First-principles data

crystal & space group & system & lab value & theory & calculated band gap E$_{g}$ [eV] \\
\hline
Se$_{3}$Zr & P2$_{1}$/m & +0.8% uniaxial strain along [001] & unstrained Se3Zr (Se3Zr type, P21/m): optical gap 1.25 eV & r2SCAN+D3(BJ) & 0.62 \\
Sn6Si3C & I-4m2 & at 4 GPa & - & DFT (PBEsol) & 0.00 \\